We ran PBEsol (partly with r2SCAN force constants) + T-matrix and Boltzmann transport on a Cr dopant on a Hf site in monoclinic hafnia (P21/c, No. 14) (charge state -1, 3 unpaired electrons, without free-carrier scattering, Nd = 1e20 cm⁻³, lattice axes ordered a < b < c) (remark: the same calculation in r2SCAN missed its lab check on dopants that give free carriers; the defect's scattering is probably a little low; leaves out scattering by the defect's spin or reorientation; the host's anharmonic force constants fit less well than usual) and found that its lattice thermal conductivity along the a axis at 300 K is 11.8 W/(m·K), its lattice contribution to the thermal conductivity along [010] at 300 K is 13.5 W/(m·K) and its κ_lat normal to the ab plane at 300 K is 10.2 W/(m·K).

We ran PBEsol (partly with r2SCAN force constants) + T-matrix and Boltzmann transport on a Ta dopant on an Al site in aluminum antimonide (AlSb) (charge state 0, 2 unpaired spins, defect concentration 1e20 cm⁻³) (remark: the same calculation in r2SCAN missed its lab check; leaves out scattering by the defect's spin or reorientation) and found that its κL (300 K, defect mass perturbation only) is 20.3 W/(m·K) and its LTC at 300 K with the defect modelled solely by changes in interatomic force constants is 25.7 W/(m·K).

When a H dopant on a Se site in zinc(II) selenide (ZnSe) (off-centre H configuration, q = +1, n_def = 1 × 10^20 cm^-3, phonon–electron scattering omitted) is calculated with HSE06 (partly with r2SCAN force constants) + T-matrix and Boltzmann transport (remark: the same calculation in r2SCAN missed its lab check on dopants that give free carriers), the κL (300 K, defect mass perturbation only) is 15.6 W/(m·K).

When Ca on C's site in C (Fd-3m) (neutral) is calculated with PBEsol (partly with r2SCAN force constants) + T-matrix and Boltzmann transport (remark: the same calculation in r2SCAN missed its lab check; rough, as it's largely extrapolated to long waves; rough, as its electronic state depends on the k-points; the force constants are rough; sensitive to a small gap between the defect's levels), the lattice thermal conductivity (LTC) with 1 × 10^21 defects/cm^3 at T = 300 K is 147 W/(m·K).

We ran HSE06 (partly with r2SCAN force constants) + T-matrix and Boltzmann transport on a Ru dopant on a Si site in 4H-silicon carbide (4H, hex. Si site, net charge +1, 1 unpaired spin, 1E+20 defects/cc, excl. free-carrier scattering, orientation avg.) (remark: the same calculation in r2SCAN missed its lab check on dopants that give free carriers; leaves out scattering by the defect's spin or reorientation; rough, as its electronic state depends on the k-points; the force constants are rough) and found that its κL (300 K, defect mass perturbation only) is 194 W/(m·K).

When a Pb dopant on a Mg site in magnesia (MgO) (1×10²⁰ cm⁻³ of defects in the +2 charge state, neglecting phonon-carrier scattering) is calculated with r2SCAN + T-matrix and Boltzmann transport (remark: this method missed its lab check on dopants that give free carriers; the defect's scattering is probably a little low), the LTC at 300 K with a 20 nm boundary MFP is 15.5 W/(m·K), the LTC at 300 K with a 100 nm boundary MFP is 22.6 W/(m·K) and the LTC at 300 K with a 1000 nm boundary MFP is 28.2 W/(m·K).

When a La dopant on a Ga site in gallium(III) nitride (GaN) (charge state +1, 1 unpaired electron, free-carrier scattering neglected, defect concentration 1×10²⁰ cm⁻³, directionally averaged) is calculated with HSE06 (partly with r2SCAN force constants) + T-matrix and Boltzmann transport (remark: the same calculation in r2SCAN missed its lab check on dopants that give free carriers; the defect's scattering is probably a little low; leaves out scattering by the defect's spin or reorientation; rough, as its electronic state depends on the k-points), the LTC at 300 K with a 20 nm boundary MFP is 15.4 W/(m·K), the LTC at 300 K with a 100 nm boundary MFP is 30.1 W/(m·K) and the LTC at 300 K with a 1000 nm boundary MFP is 45.9 W/(m·K).

When a Cd dopant on a Si site in beta-silicon nitride (charge state -2, free-carrier scattering neglected, directionally averaged) is calculated with HSE06 (partly with r2SCAN force constants) + T-matrix and Boltzmann transport (remark: the same calculation in r2SCAN missed its lab check on dopants that give free carriers; the defect's scattering is probably a little low; this method makes the pure crystal's conductivity far too high), the lattice thermal conductivity (LTC) with 1 × 10^17 defects/cm^3 at T = 300 K is 203 W/(m·K), the κ_lat(300 K) at a defect concentration of 1×10¹⁸ cm⁻³ is 190 W/(m·K), the lattice thermal conductivity at 300 K for a defect concentration of 1 × 10¹⁹ cm⁻³ is 135 W/(m·K) and the lattice contribution to the thermal conductivity at 300 K with 1 × 10²⁰ defects per cm³ is 54.2 W/(m·K).

We ran r2SCAN + T-matrix and Boltzmann transport on a Ba dopant on an In site in rhombohedral indium gallium zinc oxide (ZnInGaO4) (R3m, No. 160) (ordered structure, charge state -1, phonon-carrier scattering neglected, directionally averaged) (remark: this method missed its lab check on dopants that give free carriers; the defect's scattering is probably a little low; the real, disordered material conducts heat much less well) and found that its lattice thermal conductivity (LTC) with 1 × 10^17 defects/cm^3 at T = 300 K is 24.0 W/(m·K), its κ_lat(300 K) at a defect concentration of 1×10¹⁸ cm⁻³ is 23.9 W/(m·K), its lattice thermal conductivity at 300 K for a defect concentration of 1 × 10¹⁹ cm⁻³ is 23.2 W/(m·K), its lattice contribution to the thermal conductivity at 300 K with 1 × 10²⁰ defects per cm³ is 19.6 W/(m·K) and its lattice thermal conductivity (LTC) with 1 × 10^21 defects/cm^3 at T = 300 K is 11.3 W/(m·K).

When a Pb dopant on an In site in bixbyite indium(III) oxide (Ia-3, No. 206) (In site with C2 symmetry, charge state +1, free-carrier scattering neglected, defect concentration 1 × 10²⁰ cm⁻³) is calculated with HSE06 (partly with r2SCAN force constants) + T-matrix and Boltzmann transport (remark: the same calculation in r2SCAN missed its lab check on dopants that give free carriers; the defect's scattering is probably a little low), the LTC at 300 K with the defect modelled solely by changes in interatomic force constants is 12.6 W/(m·K).

We ran HSE06 (partly with r2SCAN force constants) + T-matrix and Boltzmann transport on As on Al's site in wurtzite AlN (P63mc) (charge -1, 1 unpaired electron, no free-carrier scattering, 1e20 defects/cm³, averaged over directions) (remark: the same calculation in r2SCAN missed its lab check on dopants that give free carriers; leaves out scattering by the defect's spin or reorientation; from a small supercell, whose images affect the defect strongly) and found that its κL (300 K, defect mass perturbation only) is 182 W/(m·K).

When W in an interstitial position in cubic boron arsenide (charge q = 0, n_def = 1×10²⁰ cm⁻³) is calculated with HSE06 (partly with r2SCAN force constants) + T-matrix and Boltzmann transport (remark: the same calculation in r2SCAN missed its lab check; from a small supercell, whose images affect the defect strongly), the lattice thermal conductivity at 300 K with defect scattering from force-constant changes only (defect mass neglected) is 93.9 W/(m·K).

We ran HSE06 (partly with r2SCAN force constants) + T-matrix and Boltzmann transport on a Bi dopant on an Al site in sapphire (aluminum oxide) (1×10²⁰ cm⁻³ of defects in the +2 charge state, neglecting phonon-carrier scattering) (remark: the same calculation in r2SCAN missed its lab check on dopants that give free carriers; the defect's scattering is probably a little low; may not be converged in the phonon mesh) and found that its lattice thermal conductivity perpendicular to the c axis at 300 K is 23.4 W/(m·K) and its c-axis lattice thermal conductivity κL at 300 K is 24.4 W/(m·K).

We ran PBEsol (partly with r2SCAN force constants) + T-matrix and Boltzmann transport on a Mo dopant on an In site in indium(III) nitride (InN) (charge state +3, free-carrier scattering neglected, directionally averaged) (remark: the same calculation in r2SCAN missed its lab check on dopants that give free carriers; the defect's scattering is probably a little low; the change in the bonds probably reaches beyond the atoms calculated; from a small supercell, whose images affect the defect strongly; the host's gap nearly or wholly closes in this functional) and found that its lattice thermal conductivity (LTC) with 1 × 10^17 defects/cm^3 at T = 300 K is 112 W/(m·K), its κ_lat(300 K) at a defect concentration of 1×10¹⁸ cm⁻³ is 109 W/(m·K), its lattice thermal conductivity at 300 K for a defect concentration of 1 × 10¹⁹ cm⁻³ is 91.6 W/(m·K), its lattice contribution to the thermal conductivity at 300 K with 1 × 10²⁰ defects per cm³ is 50.3 W/(m·K) and its lattice thermal conductivity (LTC) with 1 × 10^21 defects/cm^3 at T = 300 K is 19.3 W/(m·K).

When Pt in an interstitial position in indium(III) phosphide (InP) (charge-neutral) is calculated with HSE06 (partly with r2SCAN force constants) + T-matrix and Boltzmann transport (remark: the same calculation in r2SCAN missed its lab check; from a small supercell, whose images affect the defect strongly; rough, as an atom is too loosely held to be harmonic), the lattice thermal conductivity (LTC) with 1 × 10^17 defects/cm^3 at T = 300 K is 69.8 W/(m·K), the κ_lat(300 K) at a defect concentration of 1×10¹⁸ cm⁻³ is 59.3 W/(m·K), the lattice thermal conductivity at 300 K for a defect concentration of 1 × 10¹⁹ cm⁻³ is 35.1 W/(m·K) and the lattice contribution to the thermal conductivity at 300 K with 1 × 10²⁰ defects per cm³ is 13.1 W/(m·K).

We ran PBEsol (partly with r2SCAN force constants) + T-matrix and Boltzmann transport on interstitial Mg in BN (F-43m) (neutral, 1e20 defects/cm³) (remark: the same calculation in r2SCAN missed its lab check; from a small supercell, whose images affect the defect strongly) and found that its LTC at 300 K with a 20 nm boundary MFP is 47.9 W/(m·K), its LTC at 300 K with a 100 nm boundary MFP is 94.9 W/(m·K) and its LTC at 300 K with a 1000 nm boundary MFP is 147 W/(m·K).

We ran HSE06 (partly with r2SCAN force constants) + T-matrix and Boltzmann transport on a Mn dopant on a Zn site in zinc(II) oxide (ZnO) (zero charge, 5 unpaired e⁻, directional avg.) (remark: the same calculation in r2SCAN missed its lab check; leaves out scattering by the defect's spin or reorientation) and found that its lattice thermal conductivity (LTC) with 1 × 10^17 defects/cm^3 at T = 300 K is 54.1 W/(m·K), its κ_lat(300 K) at a defect concentration of 1×10¹⁸ cm⁻³ is 54.1 W/(m·K), its lattice thermal conductivity at 300 K for a defect concentration of 1 × 10¹⁹ cm⁻³ is 54.0 W/(m·K), its lattice contribution to the thermal conductivity at 300 K with 1 × 10²⁰ defects per cm³ is 52.6 W/(m·K) and its lattice thermal conductivity (LTC) with 1 × 10^21 defects/cm^3 at T = 300 K is 43.3 W/(m·K).

When Ti on Ga's site in zinc-blende GaAs (F-43m) (neutral, 1 unpaired electron) is calculated with r2SCAN + T-matrix and Boltzmann transport (remark: this method missed its lab check; leaves out scattering by the defect's spin or reorientation), the lattice thermal conductivity (LTC) with 1 × 10^17 defects/cm^3 at T = 300 K is 42.5 W/(m·K), the κ_lat(300 K) at a defect concentration of 1×10¹⁸ cm⁻³ is 42.2 W/(m·K), the lattice thermal conductivity at 300 K for a defect concentration of 1 × 10¹⁹ cm⁻³ is 39.3 W/(m·K), the lattice contribution to the thermal conductivity at 300 K with 1 × 10²⁰ defects per cm³ is 27.3 W/(m·K) and the lattice thermal conductivity (LTC) with 1 × 10^21 defects/cm^3 at T = 300 K is 12.1 W/(m·K).

When a substitutional Na atom in germanium (Ge) (q = -3, off-site relaxation to a geometry resembling Na_i + neighboring vacancy, w/o free-carrier scattering) is calculated with PBEsol (partly with r2SCAN force constants) + T-matrix and Boltzmann transport (remark: the same calculation in r2SCAN missed its lab check on dopants that give free carriers; from a small supercell, whose images affect the defect strongly; the host's gap nearly or wholly closes in this functional; rough, as an atom is too loosely held to be harmonic; sensitive to a small gap between the defect's levels), the lattice thermal conductivity (LTC) with 1 × 10^17 defects/cm^3 at T = 300 K is 49.7 W/(m·K), the κ_lat(300 K) at a defect concentration of 1×10¹⁸ cm⁻³ is 48.1 W/(m·K), the lattice thermal conductivity at 300 K for a defect concentration of 1 × 10¹⁹ cm⁻³ is 38.9 W/(m·K) and the lattice contribution to the thermal conductivity at 300 K with 1 × 10²⁰ defects per cm³ is 19.6 W/(m·K).

When B on O's site in wurtzite BeO (P63mc) (charge -3, no free-carrier scattering, 1e20 defects/cm³, averaged over directions) is calculated with HSE06 (partly with r2SCAN force constants) + T-matrix and Boltzmann transport (remark: the same calculation in r2SCAN missed its lab check on dopants that give free carriers), the κL (300 K, defect mass perturbation only) is 357 W/(m·K).

We ran HSE06 (partly with r2SCAN force constants) + T-matrix and Boltzmann transport on Al on Zn's site in ZnTe (F-43m) (charge +1, no free-carrier scattering) (remark: the same calculation in r2SCAN missed its lab check on dopants that give free carriers; the defect's scattering is probably a little low) and found that its lattice thermal conductivity (LTC) with 1 × 10^17 defects/cm^3 at T = 300 K is 17.9 W/(m·K), its κ_lat(300 K) at a defect concentration of 1×10¹⁸ cm⁻³ is 17.9 W/(m·K), its lattice thermal conductivity at 300 K for a defect concentration of 1 × 10¹⁹ cm⁻³ is 17.7 W/(m·K), its lattice contribution to the thermal conductivity at 300 K with 1 × 10²⁰ defects per cm³ is 16.1 W/(m·K) and its lattice thermal conductivity (LTC) with 1 × 10^21 defects/cm^3 at T = 300 K is 10.3 W/(m·K).

When a Cr dopant on a Ga site in β-gallium(III) oxide (C2/m, No. 12) (Ga octahedral site, q=+1, 2 unpaired spins, no phonon scattering by free carriers, 1E20 cm-3, average over directions) is calculated with PBEsol (partly with r2SCAN force constants) + T-matrix and Boltzmann transport (remark: the same calculation in r2SCAN missed its lab check on dopants that give free carriers; leaves out scattering by the defect's spin or reorientation; the change in the bonds probably reaches beyond the atoms calculated; sensitive to a small gap between the defect's levels), the κL (300 K, defect mass perturbation only) is 16.9 W/(m·K).

When Ru in an interstitial position in silicon (Si) (charge state 0, 2 unpaired spins, defect concentration 1e20 cm⁻³) is calculated with HSE06 (partly with r2SCAN force constants) + T-matrix and Boltzmann transport (remark: the same calculation in r2SCAN missed its lab check; leaves out scattering by the defect's spin or reorientation; from a small supercell, whose images affect the defect strongly), the LTC at 300 K with a 20 nm boundary MFP is 13.2 W/(m·K), the LTC at 300 K with a 100 nm boundary MFP is 24.6 W/(m·K) and the LTC at 300 K with a 1000 nm boundary MFP is 37.2 W/(m·K).

We ran HSE06 (partly with r2SCAN force constants) + T-matrix and Boltzmann transport on a W dopant on a Si site in zinc-blende GeSi (F-43m, No. 216) (ordered cell, 1 × 10²⁰ defects per cm³, each with charge -1 and 1 unpaired spin, no phonon scattering by free carriers) (remark: the same calculation in r2SCAN missed its lab check on dopants that give free carriers; leaves out scattering by the defect's spin or reorientation; from a small supercell, whose images affect the defect strongly; the real, disordered material conducts heat much less well; the force constants are rough) and found that its LTC at 300 K with a 20 nm boundary MFP is 7.30 W/(m·K), its LTC at 300 K with a 100 nm boundary MFP is 13.5 W/(m·K) and its LTC at 300 K with a 1000 nm boundary MFP is 20.8 W/(m·K).